Calculated properties

formula	space group	case	method	remark	result
trigonal MgCdSSe	P3m1, No. 156	(11-20) slab, thickness t = 6.3 Å	HSE06	-	calculated electronic band gap 3.35 eV
hexagonal Ca<sub>2</sub>Pb<sub>3</sub>As<sub>3</sub>O<sub>12</sub>Br	P6<sub>3</sub>/m, No. 176	-	HSE06	-	average electron effective mass 0.91 m_e
PdCu<sub>8</sub>	-	(100)-oriented film, approximately 12 Å thick, {110} in cubic notation	WC	doubtful	density of electronic states g(E) within roughly 0.2 eV on either side of the Fermi level 0.333 states/eV per atom
monoclinic Ta<sub>2</sub>S<sub>3</sub>	P2<sub>1</sub>/m, No. 11	(110) slab, thickness t = 5.7 Å	r²SCAN	-	E<sub>vac</sub> − E<sub>VBM</sub> 4.55 eV
cubic MgGa<sub>12</sub>	Im-3, No. 204	(001) slab, thickness t = 7.7 Å	PBEsol	-	surface energy γ 0.59 J/m2
Au3CuIn	P21/c	(110) surface, 8.7 Å film	PBEsol	-	mean nearest-neighbour (NN) spacing 2.647 Å; film thickness t from the outermost nuclear positions 7.383 Å; shortest interatomic distance 2.556 Å
V3Mo5N8	P2/m	neutral V-on-Mo antisite (site 1 of 4), 32-atom cell	HSE06	-	density of electronic states g(E) within roughly 0.4 eV on either side of the Fermi level 0.245 states/eV per atom
UNiO4	Imma	-	PBEsol+U+SOC	-	highest spin magnetic moment among all atomic sites 1.782 Bohr magnetons; maximum on-site orbital magnetic moment (absolute value) 0.169 Bohr magnetons
Na2AgSbBr6	R3	neutral Br vacancy (site 1 of 2), 40-atom cell	PBEsol	-	total magnetic moment per cell 1 Bohr magnetons; highest spin magnetic moment among all atomic sites 0.391 Bohr magnetons
tetragonal V<sub>5</sub>Al<sub>4</sub>	I4/mmm, No. 139	-	PET-OMat-S (machine-learned potential)	-	c<sub>44</sub> 99.46 GPa; ν (Hill average) 0.310; polycrystalline longitudinal sound velocity 6.747 km/s; transverse sound velocity v<sub>t</sub> of the polycrystalline aggregate 3.542 km/s; Debye temperature derived from elastic moduli 485.5 K
monoclinic Ga<sub>4</sub>AlAs<sub>5</sub>	Cm, No. 8	(010) slab, thickness t = 8.1 Å	PBEsol+D3(BJ)	-	CBM depth below vacuum 4.07 eV
orthorhombic Sr<sub>2</sub>CaPt<sub>4</sub>Ga<sub>3</sub>	C222, No. 21	substitutional Au impurity at the Pt site (site 3 of 3), 1 in every 12 substituted	PBEsol	-	lattice parameter along the a axis 6.174 Å; lattice parameter b 5.979 Å; lattice parameter c 11.25 Å; mean distance between the dopant and its 5 nearest neighbours 2.884 Å; change in cell volume per atom 1.446 %
tetragonal Ta<sub>3</sub>NbCo<sub>8</sub>	P-4m2, No. 115	neutral Ta vacancy (next to 12 Co, 2 Nb and 2 Ta), 24 atoms per supercell	r²SCAN	-	density of electronic states g(E) within roughly 0.4 eV on either side of the Fermi level 1.072 states/eV per atom; spin polarization near the Fermi level -12.77 %; total magnetic moment per cell 23.67 Bohr magnetons; highest spin magnetic moment among all atomic sites 1.607 Bohr magnetons
tetragonal Zr<sub>5</sub>AlPb<sub>2</sub>	I4/mcm, No. 140	(101) slab, thickness t = 4.9 Å	HSEsol	doubtful: it includes the strain energy of another functional's geometry	surface energy γ 1.69 J/m2
monoclinic Y<sub>3</sub>Cu<sub>4</sub>Zn<sub>2</sub>	C2/m, No. 12	(010) slab, thickness t = 8.5 Å	HSE06	doubtful: it includes the strain energy of another functional's geometry	surface energy γ 1.20 J/m2
Mg3Zn9Al2	Immm	(001) surface, 11.7 Å film	PBEsol	-	surface energy γ 0.94 J/m2